Simulation summary

Cs7(CN)Br6 in R3; diffusion Monte Carlo on cohesion (with LDA's fixed nodes); diffusion Monte Carlo cohesive energy 3.52 eV/atom
orthorhombic P4S5 in P2_12_12_1, No. 19; diffusion Monte Carlo on cohesion (with LDA's fixed nodes); diffusion Monte Carlo cohesive energy 3.24 eV/atom
rhombohedral Al2Be3C3 in R-3m, No. 166; diffusion Monte Carlo on cohesion (with LDA's fixed nodes); diffusion Monte Carlo cohesive energy 5.22 eV/atom
monoclinic BaO8P2Si in C2/m, No. 12; diffusion Monte Carlo on cohesion (with LDA's fixed nodes); diffusion Monte Carlo cohesive energy 5.84 eV/atom
orthorhombic AsB3P2 in Imm2, No. 44; diffusion Monte Carlo on cohesion (with LDA's fixed nodes); diffusion Monte Carlo cohesive energy 5.01 eV/atom
orthorhombic Al2O5Zr in Cmcm, No. 63; diffusion Monte Carlo on cohesion (with LDA's fixed nodes); diffusion Monte Carlo cohesive energy 6.76 eV/atom
cristobalite-type BAsO4 in I-4; diffusion Monte Carlo on cohesion (with LDA's fixed nodes); diffusion Monte Carlo cohesive energy 5.28 eV/atom
Be6SiC4 in P-4m2; diffusion Monte Carlo on cohesion (with LDA's fixed nodes); diffusion Monte Carlo cohesive energy 5.28 eV/atom
h-BN in P63/mmc; diffusion Monte Carlo on cohesion (with LDA's fixed nodes); diffusion Monte Carlo cohesive energy 6.85 eV/atom; vs measured: cohesive energy 6.6 eV per atom (hexagonal)
β-B2O3 in Cmc21; diffusion Monte Carlo on cohesion (with LDA's fixed nodes); diffusion Monte Carlo cohesive energy 6.72 eV/atom; vs measured: B2O3 (phase not stated): cohesive energy 6.18 eV per atom
tetragonal ordered Sr0.5Ca0.5S in I4_1/amd, No. 141; diffusion Monte Carlo on cohesion (with LDA's fixed nodes); diffusion Monte Carlo cohesive energy 4.80 eV/atom
chalcopyrite MgN2Si; diffusion Monte Carlo on cohesion (with LDA's fixed nodes); diffusion Monte Carlo cohesive energy 5.32 eV/atom
CsAsO3 in Pbcm; diffusion Monte Carlo on cohesion (with LDA's fixed nodes); diffusion Monte Carlo cohesive energy 4.11 eV/atom
PF3 in P63; diffusion Monte Carlo on cohesion (with LDA's fixed nodes); diffusion Monte Carlo cohesive energy 3.99 eV/atom
magnesite (CMgO3); diffusion Monte Carlo on cohesion (with LDA's fixed nodes); diffusion Monte Carlo cohesive energy 5.72 eV/atom; vs measured: cohesive energy 5.648 eV per atom
wurtzite AlN in P6_3mc, No. 186; diffusion Monte Carlo on cohesion (with LDA's fixed nodes); diffusion Monte Carlo cohesive energy 5.84 eV/atom; vs measured: cohesive energy 5.76 eV per atom (heats of formation)